Calculated properties

Boltzmann equation in r²SCAN predicts that Tl2AgGa3Al4S12 (No. 4) (temperature: 150) has a κ_l,avg (150 K, phonon BTE, r2SCAN) of 0.60 W/m-K, a worst-direction phonon thermal conductivity k_ph at 150 K (Boltzmann transport, r2SCAN) of 0.44 W/m-K, a ratio of κ_L in the most conductive direction to that in the least conductive at 150 K (Boltzmann transport, r²SCAN) of 1.94, an average frequency-normalised phonon linewidth at 150 K (Boltzmann transport, r2SCAN) of 2.08 % and a fractional contribution of intermode tunnelling to κ_ph at T = 150 K from the phonon Boltzmann equation in r2SCAN of 24.06 %.